DFT results

Cd2EuSb2 (No. 164)
functional: DFT-r2SCAN
electronic DOS in a window of about ±0.4 eV centered on the Fermi energy: 0.845 states/eV per atom
spin polarization near EF: 94.88 %
largest local spin magnetic moment μ_spin: 6.561 μB

ZnAgAuPt (No. 99), Pt-site Mn (MnPt), 1 of 8 replaced
functional: DFT-r2SCAN
substitution energy E_sub: 0.23 eV

3C-Ag(311) surface, slab thickness = 4.9 Å
functional: DFT (LDA)
remark: doubtful: it includes the strain energy of another functional's geometry
surface energy σ: 1.31 J/m²
measured: Ag (Fm-3m): mean surface energy 1.14 J/m²

Al3NiSc3Si2, thin (10-10)-oriented layer, thickness ≈ 11 Å, indices referred to the ordered cell, Mg substituted for the outermost Sc
functional: DFT-HSE06
calculated band gap: 0.00 eV

Na5InO4 (Pmmn), (010) surface, 3.8 Å film
functional: DFT-HSE06
average nearest-neighbour interatomic distance: 2.108 Å
height difference between the highest and lowest nuclei in the film: 3.370 Å
minimum distance between any two atoms: 2.048 Å

GaHg2CsSe4(001) surface (No. 23), slab thickness = 4.6 Å
functional: DFT-PBEsol
surface energy σ: 0.14 J/m²

cubic spinel Zn2GeO4 (Fd-3m)
functional: vdW-DF-C09
harmonic average of the effective mass of holes over crystal directions: 1.192 m0

MgCdB4 (Pmmm)
functional: WC
electronic DOS in a window of about ±0.4 eV centered on the Fermi energy: 0.212 states/eV per atom